Simulation summary

We ran linear response in r²SCAN on Nb4MoSiP2 [I4/mcm, tetragonal] (spin-orbit: if heavy) and found that its electron-phonon coupling constant λ is 0.49.
When the (001) surface of La2Nb12W3O37 [C2/m] is calculated with PBEsol, the work function is 3.14 eV.
We ran SCAN on alpha-Sr2VO4 [I4/mmm] (remark: the magnetic order is undecided) and found that its magnetic moment is 0.14 μB/atom.
We ran r2SCAN on radium indium selenide (RaIn4Se7) [Pc, monoclinic] (temperature: 150) and found that its max. principal κ_L (150 K, BTE, r2SCAN) is 0.49 W m-1 K-1, its isotropic average of the lattice thermal conductivity tensor at 150 K without isotopic disorder (phonon Boltzmann equation, r2SCAN meta-GGA) is 0.41 W m-1 K-1, its τ_4ph⁻¹/τ_tot⁻¹ for heat-carrying modes (r2SCAN-BTE, T = 150 K) is 9.9 %, its phonon MFP at 50% of cumulative κ_L at 150 K from the Boltzmann transport equation with r2SCAN is 10.7 nm, its κ_lat along the a axis at 150 K from the phonon Boltzmann equation in r2SCAN is 0.48 W m-1 K-1 and its lattice contribution to the thermal conductivity along b at 150 K (Boltzmann transport, r2SCAN meta-GGA) is 0.32 W m-1 K-1.
When In3Al5O12 [Ia-3d] is calculated with r2SCAN, the density ρ is 5.38 g/cc, the energy above the convex hull of competing phases is 49 meV atom⁻¹ and the cohesive energy (E_coh) is 5.67 eV/atom.
When Sr(N3)2 [Fddd, orthorhombic] is calculated with PBE0, the cell volume per atom is 15.2 Å^3/atom.
When Ba3CeSe7 [Imm2] is calculated with HSE06, the calculated E_g^dir is 1.84 eV.
We ran r2SCAN on GeSi2N2 [Cmc21, orthorhombic] and found that its cell volume per atom is 14.3 Å^3/atom.
We ran PBEsol on hafnium cadmium gallium carbide (Hf4CdGaC2) [P-6m2, hexagonal] and found that its shear modulus is 70 GPa and its Young's modulus E is 180 GPa.
When ZnTi2N3 [R3m] is calculated with r2SCAN, the cell volume per atom is 10.2 Å^3/atom.
When strontium yttrium telluride (SrY3Te4) [I4/mmm, tetragonal] is calculated with r²SCAN, for the best-conducting or the mean polarisation, the E_pl of the lowest plasmon mode (best-conducting or average polarization) is 2.00 eV.
We ran Boltzmann equation in PET-MAD, on a structure that the potential relaxed and DFT didn't on VPO5 [P4/nmm] (temperature: 300) and found that its direction-averaged lattice thermal conductivity at 300 K from the phonon BTE with a machine-learning interatomic potential is 6.93 W m-1 K-1, its lattice thermal conductivity along the most conductive direction at 300 K from the Boltzmann transport equation with a machine-learned potential is 9.92 W m-1 K-1, its lowest directional lattice thermal conductivity at 300 K from the Boltzmann transport equation with a machine-learning interatomic potential is 0.96 W m-1 K-1, its max/min LTC anisotropy at 300 K (MLIP-BTE) is 10.34, its Tr(κ_L)/3 of the isotope-pure crystal at 300 K from the phonon Boltzmann equation with an ML interatomic potential is 6.94 W m-1 K-1 and its mean ratio of phonon linewidth to phonon frequency at 300 K from the Boltzmann equation with MLIP force constants is 2.36 %.
We ran rev-vdW-DF2 on TiSCl [Pmmn] and found that its cell volume per atom is 19.4 Å^3/atom.
We ran HSE06 on pyrochlore Y2Ge2O7 [Fd-3m] and found that its calculated E_g^dir is 5.40 eV, its calculated band gap in the presence of spin-orbit coupling is 5.29 eV, its density ρ is 5.97 g/cc and its energy above the convex hull of competing phases is 11 meV atom⁻¹.
When Ba3ThTl2Sn6 [P-3m1] is calculated with vdW-DF-cx, the cell volume per atom is 32.7 Å^3/atom.
When NaLaZr2N4 [R-3m] (temperature: 300, bands: hse06, carriers: electrons, doping: 19) is calculated with strained cells' levels (r²SCAN, without spin-orbit coupling), the CBM deformation potential E_def is 5.8 eV.
We ran phonons at Γ and the response to a field (r²SCAN) on α-Ga2O3 [R-3c, rhombohedral] (temperature: 300, bands: hse06, carriers: electrons, doping: 19) and found that its AMSET input static dielectric constant ε_0 is 14.2 and its effective PO phonon energy ħω_PO is 79 meV.
When ordered Hg0.125Cd0.875S2 [R-3, rhombohedral] is calculated with r²SCAN+rVV10, the density ρ is 4.92 g/cc, the energy above the convex hull of competing phases is 33 meV atom⁻¹ and the cohesive energy (E_coh) is 2.92 eV/atom.
We ran G0W0@r²SCAN (with r²SCAN's spin-orbit coupling added) on SrIn2AsP [P63mc, hexagonal] and found that its calculated direct QP gap (G₀W₀+SOC) is 0.75 eV and its calculated difference between the direct and fundamental band gaps (G0W0+SOC) is 0.00 eV.
We ran r2SCAN on a (12-32) slab of barium iron platinum antimonide (BaFe3PtSb12) [R-3, rhombohedral] (non-spin-polarized) and found that its surface energy γ is 1.04 J/m².
When thallium gallium oxide (TlGa3O6) [Cm, monoclinic] is calculated with HSE06, the calculated E_g is 2.67 eV.
We ran r2SCAN on calcium hafnium oxide (CaHfO3) [Cmcm, orthorhombic] and found that its cell volume per atom is 12.4 Å^3/atom.
We ran r²SCAN with spin-orbit coupling, by independent particles and with the shift to HSE06's gap, at long wavelengths on LiMg11HgAu5Al6O24 [P-1, triclinic] (gap: HSE06, wavelength: 589, thickness: 500) and found that its n(0) (IPA, with SOC) is 2.28 and its Δn(ω→0) (IPA+SOC) is 0.351.
We ran r²SCAN+rVV10 on lead telluride (Pb2Te3) [C2/c, monoclinic] and found that its density ρ is 7.74 g/cc, its energy above the convex hull of competing phases is 78 meV atom⁻¹ and its cohesive energy (E_coh) is 3.03 eV/atom.
When Ra2LaHg2Zn intermetallic [P4/mmm, tetragonal] is calculated with r2SCAN, the E_f is -0.37 eV/atom.
We ran r2SCAN on the (001) surface of SnGeTe2 [P2/m] and found that its IP is 4.46 eV.
When beryllium chloride (BeCl2) [Pa-3, cubic] is calculated with PBE0, of the electrons alone, at long wavelengths, the RI is 1.563 and the birefringence is 0.000. When BeCl2 (phase not stated) is measured, the refractive index is 1.719 (293 K).
We ran phonons at Γ and the response to a field (r²SCAN+rVV10) on CuSbTeSe [Pnma, orthorhombic] (temperature: 600, bands: hse06, carriers: holes, doping: 19) and found that its AMSET input static dielectric constant ε_0 is 24.1 and its effective PO phonon energy ħω_PO is 14 meV.
When K2Li2Ba4Ag4Po3Te9 [Imm2] is calculated with r²SCAN+rVV10, the shear modulus is 21 GPa and the Young's modulus E is 51 GPa.
When MnNbBO5 [P-1, triclinic] is calculated with r²SCAN+U, the shear modulus is 69 GPa and the Young's modulus E is 172 GPa.
When TcPt2 [P-3m1] is calculated with optB86b-vdW, the magnetic moment is 0.00 μB/atom.
We ran r2SCAN on europium tantalum tungsten sulfide (EuTa2WS6) [Amm2, orthorhombic] (remark: the magnetic order is undecided) and found that its maximum local magnetic moment is 6.82 μ_B, its net magnetization is 0.39 T and its energy of the lowest non-ferromagnetic order relative to the ferromagnetic state is 1 meV per magnetic atom.